DFT results

Task: estimate the hybrid DFT (HSE06) result for Be₂Si₂P₃As (space group P1, No. 1) (ordered, space group P1, 58% unlike pairs).
Answer: E_f -0.37 eV atom⁻¹